DFT results

orthorhombic YGeSi [Cmcm], element: Ge
functional: r2SCAN, harmonic
one-dimensional root-mean-square displacement of germanium at 298 K from r2SCAN: 0.097 angstrom

rhombohedral CuGeAsSe [R3m]
functional: r2SCAN, harmonic
one-dimensional root-mean-square displacement of germanium at 298 K from r2SCAN: 0.092 angstrom